Fe3Si2 (R-3m) by r2SCAN meta-GGA → mass per unit volume 5.85 g/cc, formation energy with respect to competing phases 68 meV per atom, crystal binding energy relative to isolated atoms 4.85 eV per atom, electronic DOS g(EF) 0.35 per eV per atom
CoGa14AlO24 (P1, triclinic) by r2SCAN meta-GGA → mass per unit volume 5.82 g/cc, formation energy with respect to competing phases 9 meV per atom, crystal binding energy relative to isolated atoms 5.01 eV per atom
BaCo2(AsO4)2 (R-3) by r2SCAN meta-GGA → mass per unit volume 5.21 g/cc, formation energy with respect to competing phases 1 meV per atom, crystal binding energy relative to isolated atoms 4.81 eV per atom
Hg4CdTe5 (P3m1) by r²SCAN+rVV10 → mass per unit volume 7.42 g/cc, formation energy with respect to competing phases 8 meV per atom, crystal binding energy relative to isolated atoms 1.91 eV per atom
SrTeS3 (Pna21) by r²SCAN+rVV10 → mass per unit volume 3.88 g/cc, formation energy with respect to competing phases 25 meV per atom, crystal binding energy relative to isolated atoms 3.75 eV per atom
β-Na2NpO4 by r²SCAN+U → mass per unit volume 5.82 g/cc, formation energy with respect to competing phases 14 meV per atom
Li2PbGeS4 (I-42m, tetragonal) by r2SCAN meta-GGA → mass per unit volume 4.18 g/cc, formation energy with respect to competing phases -14 meV per atom, crystal binding energy relative to isolated atoms 3.66 eV per atom [measured: density = 4.244 g/cm³ (tetragonal, 173 K, calculated from X-ray cell)]
Ca3Pt4Cd8 (Fm-3m, cubic) by r2SCAN meta-GGA → mass per unit volume 9.63 g/cc, formation energy with respect to competing phases 8 meV per atom, crystal binding energy relative to isolated atoms 3.07 eV per atom, electronic DOS g(EF) 0.45 per eV per atom